BaSrBe4N4 (P4/m, No. 83) by r2SCAN -> formation energy from the elements -1.16 eV atom⁻¹
Li2Rh6B3 (P-6m2, No. 187) by r2SCAN -> formation energy from the elements -0.26 eV atom⁻¹
Mg6NiSi2 (P-62m, No. 189) by PBE -> formation energy from the elements -0.09 eV atom⁻¹
BaPbBiTaO6 (R3, No. 146) by r2SCAN -> formation energy from the elements -2.34 eV atom⁻¹
corderoite (Hg3S2Cl2) (I213) by r2SCAN -> formation energy from the elements -0.54 eV atom⁻¹
Cs2YIO6 (Fm-3m) by HSE06 -> formation energy from the elements -1.52 eV atom⁻¹
YCd3 (Pm-3m) by PBE -> formation energy from the elements -0.27 eV atom⁻¹
Tl2PbSiS4 (Cm, No. 8) by r2SCAN+rVV10 -> formation energy from the elements -0.65 eV atom⁻¹
BaRh2Ga2 (I4/mmm) by r2SCAN+rVV10 -> formation energy from the elements -0.70 eV atom⁻¹
TaGa3 (I4/mmm, No. 139) by PBEsol -> formation energy from the elements -0.23 eV atom⁻¹
WIr2 (Immm) by r2SCAN -> formation energy from the elements -0.24 eV atom⁻¹
RbSbO3 (Fd-3m, No. 227) by r2SCAN -> formation energy from the elements -1.69 eV atom⁻¹